[r²SCAN] orthorhombic AlPdCa [Pbcm], (0 1 0) surface plane, outermost layer Ca, subsurface Pd and, on the other side, outermost layer 2 Al, subsurface Ca: mean surface energy = 1.26 J/m², mean tensile surface stress averaged over directions = 0.5 N/m
[r²SCAN+rVV10] tetragonal ZnMgTe₂ [I-42d], (1 1 0) surface plane, outermost layer Te, subsurface MgZn: surface energy = 0.5 J/m²
[r²SCAN] BeSiP2 [I-42d], (110) surface, ending in BeSiP2 over BeSiP2: surface energy = 1.2 J/m²
[r²SCAN+rVV10] antiperovskite BiSr₃N, (1 0 0) surface plane, outermost layer a half-occupied layer of Sr₂N, subsurface SrBi, from the bulk band edges: ionization potential = 2.0 eV
[r²SCAN+rVV10 with HSE06 band edges] Ag2HgI4 [P-42m], Li on Hg's site (remark: further charges may be stable): unpaired electrons (charge 0) = 1, unpaired electrons (charge -1) = 0.00
[r²SCAN] LuHoGe2O7 [P41212], random alloy: volume = 13 Å³ per atom
[r²SCAN+U+rVV10] monoclinic SnMn₂Br₆ [C2/m]: net moment = 0.0 μB per atom
[r²SCAN with HSE06 band edges] Al2S3 [I41/amd], Ti on Al's site, site 16h at 0 0.02 0.67: emission width at 300 K (electron capture at charge +1) = 0.37 eV
[HSE06] SrB4S7 [Pmn21], (100) surface, ending in SrS over BS2, from the bulk band edges: electron affinity = 1.5 eV
[HSE06] GaN, Mo_{Ga} (remark: further charges may be stable): transition level above valence band (+3/+2) = 0.92 eV, transition level below conduction band (+3/+2) = 2.27 eV, transition level above valence band (+2/+1) = 1.31 eV, transition level below conduction band (+2/+1) = 1.89 eV
[r²SCAN with HSE06 band edges] tetragonal ZnCdMg₂S₄ [I-42m], Zn_{Mg}, in the growth limit that most favours this defect: formation energy with Fermi level at valence band top (charge +2) = 0.02 eV, formation energy with Fermi level at valence band top (charge 0) = 0.02 eV
[r²SCAN] orthorhombic MgCu₂O₃ [Pmmn], (1 0 0) surface plane, outermost layer MgCu2O3, subsurface MgCu2O3: outer atoms move out from slab middle (Cu) = -0.02 Å, outer atoms move out from slab middle (O) = 0.01 Å, outer atoms move out from slab middle (Mg) = -0.03 Å